First-principles data

an adatom of O on free-standing monolayer GaS
functional: HSE06 hybrid DFT
remark: the same atoms are lower as another defect; not checked against measurements
binding energy of the free neutral atom to the sheet (positive if bound): 2.77 eV

Ag adatom on free-standing monolayer phosphorene
functional: r2SCAN+rVV10
remark: not checked against measurements
binding energy of the free neutral atom to the sheet (positive if bound): 1.50 eV